Simulation summary

Q: What does PBEsol+SOC give for Sc6Al2O in Fm-3m?
A: The density of states within about 0.2 eV of the Fermi level is 0.951 states/eV per atom.

Task: estimate the SCAN+rVV10 result for Ta2W4Mo in R-3m (+1.2% strain applied along the [0001] axis).
Answer: density of states within about 0.2 eV of the Fermi level 0.373 states/eV per atom

Task: estimate the r2SCAN+rVV10 result for Ir2Rh3Pt2 in C2/m.
Answer: density of states within about 0.2 eV of the Fermi level 1.293 states/eV per atom

Task: estimate the r2SCAN result for Zr6RuTeSe in P-6.
Answer: density of states within about 0.2 eV of the Fermi level 0.706 states/eV per atom

Q: What does MS-PBEl give for CuNiO2 in C2/c?
A: The density of states within about 0.2 eV of the Fermi level is 0.297 states/eV per atom, the spin polarisation near the Fermi level is 96.95 % and the largest spin moment on one atom is 1.013 μB.

Task: estimate the AM05 result for WAg2Ni2 in C2/m.
Answer: density of states within about 0.2 eV of the Fermi level 0.399 states/eV per atom

Task: estimate the HSE06 result for ScTiPbN in P-3m1.
Answer: density of states within about 0.2 eV of the Fermi level 0.368 states/eV per atom, shear modulus (Hill average) 79.11 GPa, Young's modulus (Hill average) 195.8 GPa, elastic constant C11 255.9 GPa, elastic constant C12 84.44 GPa and elastic constant C13 51.78 GPa

Q: What does r2SCAN give for NbAu2 in P6/mmm ((11-20)-plane biaxial strain: -1.5%)?
A: The density of states within about 0.2 eV of the Fermi level is 0.294 states/eV per atom, the energy relative to the unstrained cell is 9.407 meV/atom and the mean in-plane stress, positive in tension is -5.946 GPa.